Experimentally, ThMn2Ge2 (phase not stated) has an ordered moment of 1.8 μB (for Mn, 80 K, approximate, common to the compound series, neutron diffraction).
Q: What does r²SCAN give for ThMn2Ge2 in I4/mmm?
A: The largest atomic magnetic moment is 3.60 μ_B, the spontaneous magnetization is 0.00 T, the abs((N_↑ − N_↓)/(N_↑ + N_↓)) at EF is 0.0 % and the magnetic energy difference ΔE = E_other − EFM (lowest-energy other order) is -134.8 meV per magnetic atom.

Q: What does LDA give for PdHf in Pnma, No. 62?
A: The TD-DFT reflectivity R at λ = 58.4 nm is 7.6 %, the TD-DFT reflectivity R at λ = 30.4 nm is 3.05 %, the TDDFT absorption depth at 58.4 nm is 10.1 nm and the TDDFT absorption depth at 30.4 nm is 8.1 nm.